First-principles data

crystal  space group  case  functional  result
CoSiV  F$\bar{4}$3m  (110) slab, 3.8-Å-thick slab  PBE  mean distance to the nearest neighbour 2.198 Å; distance between the film's outermost nuclei 1.935 Å; shortest distance between two atoms 2.134 Å
Nb2WCN2  Amm2  (010) surface, 5.9 Å film  PBEsol  mean distance to the nearest neighbour 2.098 Å; distance between the film's outermost nuclei 4.359 Å; shortest distance between two atoms 2.008 Å
Al$_{2}$CoRu  Fm$\bar{3}$m  (110) slab, 4.1-Å-thick slab  PBEsol  mean distance to the nearest neighbour 2.500 Å; distance between the film's outermost nuclei 2.228 Å; shortest distance between two atoms 2.490 Å
ordered Mg$_{0.5}$Cd$_{0.25}$Zn$_{0.25}$S  R$\bar{3}$m  (11$\bar{2}$0) slab, 7.4-Å-thick slab  PBEsol  mean distance to the nearest neighbour 2.406 Å; distance between the film's outermost nuclei 5.869 Å; shortest distance between two atoms 2.268 Å
ZrTiPt2Si2  Pmn21  (100) surface, 5.8 Å film  r2SCAN  mean distance to the nearest neighbour 2.490 Å; distance between the film's outermost nuclei 4.144 Å; shortest distance between two atoms 2.317 Å
LaAgOS  P4/nmm  (100) surface, 4.0 Å film  PBEsol  mean distance to the nearest neighbour 2.362 Å; distance between the film's outermost nuclei 2.692 Å; shortest distance between two atoms 2.236 Å
B20 PtAl  P213  (001) surface, 9.8 Å film  PBE  mean distance to the nearest neighbour 2.559 Å; distance between the film's outermost nuclei 8.066 Å; shortest distance between two atoms 2.523 Å
GeSiTi  F222  (110) slab, 6.4-Å-thick slab  PBE  mean distance to the nearest neighbour 2.482 Å; distance between the film's outermost nuclei 6.040 Å; shortest distance between two atoms 2.436 Å
Zr2CN  R-3m  (11-20) surface, 8.2 Å film  PBE  mean distance to the nearest neighbour 2.214 Å; distance between the film's outermost nuclei 6.515 Å; shortest distance between two atoms 2.167 Å
ordered Hf$_{0.5}$Ti$_{0.5}$Si  P2$_{1}$/m  (010) slab, 5.5-Å-thick slab  r2SCAN  mean distance to the nearest neighbour 2.485 Å; distance between the film's outermost nuclei 3.944 Å; shortest distance between two atoms 2.377 Å
ordered Ta$_{0.5}$Nb$_{0.5}$B  Amm2  (010) slab, 9.8-Å-thick slab  PBEsol  mean distance to the nearest neighbour 2.082 Å; distance between the film's outermost nuclei 7.997 Å; shortest distance between two atoms 1.784 Å
AsGa$_{3}$PSb  P3m1  (11$\bar{2}$0) slab, 8.1-Å-thick slab  PBEsol  mean distance to the nearest neighbour 2.423 Å; distance between the film's outermost nuclei 7.200 Å; shortest distance between two atoms 2.321 Å
ordered Ga$_{0.5}$Al$_{0.5}$P  P3m1  (11$\bar{2}$0) slab, 5.8-Å-thick slab  r2SCAN  mean distance to the nearest neighbour 2.326 Å; distance between the film's outermost nuclei 4.192 Å; shortest distance between two atoms 2.293 Å
Nb2As3P  C2/m  (100) surface, 4.6 Å film  PBE  mean distance to the nearest neighbour 2.603 Å; distance between the film's outermost nuclei 2.871 Å; shortest distance between two atoms 2.430 Å
ordered Na$_{1.5}$Li$_{1.5}$Sb  P3m1  (11$\bar{2}$0) slab, 12.7-Å-thick slab  PBE  mean distance to the nearest neighbour 2.914 Å; distance between the film's outermost nuclei 11.09 Å; shortest distance between two atoms 2.717 Å
GaAlSb2  R3m  (11-20) surface, 8.8 Å film  PBE  mean distance to the nearest neighbour 2.682 Å; distance between the film's outermost nuclei 7.222 Å; shortest distance between two atoms 2.668 Å
WMo2  Fmmm  (001) surface, 13.3 Å film  PBEsol  mean distance to the nearest neighbour 2.667 Å; distance between the film's outermost nuclei 10.93 Å; shortest distance between two atoms 2.643 Å
ferroelectric LiTaO3  R3c  (11-20) surface, 5.1 Å film  PBEsol  mean distance to the nearest neighbour 1.856 Å; distance between the film's outermost nuclei 4.761 Å; shortest distance between two atoms 1.798 Å
ClCsFRb  P4mm  (110) slab, 12.6-Å-thick slab  PBE  mean distance to the nearest neighbour 2.861 Å; distance between the film's outermost nuclei 9.875 Å; shortest distance between two atoms 2.634 Å
Al$_{2}$InP$_{3}$  P3m1  (11$\bar{2}$0) slab, 4.0-Å-thick slab  PBE  mean distance to the nearest neighbour 2.346 Å; distance between the film's outermost nuclei 2.705 Å; shortest distance between two atoms 2.305 Å
rock salt lanthanum arsenide  Fm$\bar{3}$m  (110) slab, 15.3-Å-thick slab  PBE  mean distance to the nearest neighbour 3.028 Å; distance between the film's outermost nuclei 13.03 Å; shortest distance between two atoms 2.950 Å
Lu$_{2}$N$_{5}$Sc$_{3}$  Immm  (010) slab, 9.2-Å-thick slab  PBE  mean distance to the nearest neighbour 2.222 Å; distance between the film's outermost nuclei 6.915 Å; shortest distance between two atoms 2.184 Å
SnBiSbTe4  R3m  sheet, 1 layer  rev-vdW-DF2  mean distance to the nearest neighbour 3.092 Å; height between the outermost atoms 11.24 Å; lattice constant a 4.375 Å
GaAlTe2  P3m1  sheet, 1 layer  PBE+D3(BJ)  mean distance to the nearest neighbour 2.584 Å; height between the outermost atoms 5.071 Å; lattice constant a 4.064 Å
ordered Sn$_{0.5}$Ge$_{0.5}$Se$_{0.5}$Te$_{0.5}$  Pmc2$_{1}$  isolated sheet, thickness of 2 layers  rev-vdW-DF2  mean distance to the nearest neighbour 2.718 Å; height between the outermost atoms 8.614 Å; mean spacing of the layers 5.703 Å
Ruddlesden-Popper Ba$_{2}$O$_{4}$Zr  I4/mmm  (001) slab, 20.2-Å-thick slab  PBEsol  mean distance to the nearest neighbour 2.261 Å; distance between the film's outermost nuclei 17.56 Å; shortest distance between two atoms 2.058 Å
CdI2-type iron(II) bromide  -  isolated sheet, thickness of 5 layers  rev-vdW-DF2  mean distance to the nearest neighbour 2.602 Å; height between the outermost atoms 28.02 Å; mean spacing of the layers 6.250 Å
Ge$_{3}$Pd$_{5}$Pt  Amm2  (010) slab, 5.8-Å-thick slab  PBEsol  mean distance to the nearest neighbour 2.471 Å; distance between the film's outermost nuclei 4.190 Å; shortest distance between two atoms 2.453 Å
HgPb2Sn  Cm  (010) surface, 3.4 Å film  PBEsol  mean distance to the nearest neighbour 2.997 Å; distance between the film's outermost nuclei 1.869 Å; shortest distance between two atoms 2.879 Å
AsGa$_{3}$Sb$_{2}$  Imm2  (100) slab, 8.4-Å-thick slab  PBEsol  mean distance to the nearest neighbour 2.518 Å; distance between the film's outermost nuclei 7.014 Å; shortest distance between two atoms 2.440 Å
AsBBiIn  R3m  (11$\bar{2}$0) slab, 8.3-Å-thick slab  PBE  mean distance to the nearest neighbour 2.279 Å; distance between the film's outermost nuclei 7.086 Å; shortest distance between two atoms 1.997 Å
YSc3In2N6  C2/m  (100) surface, 4.9 Å film  PBEsol  mean distance to the nearest neighbour 2.180 Å; distance between the film's outermost nuclei 3.551 Å; shortest distance between two atoms 2.098 Å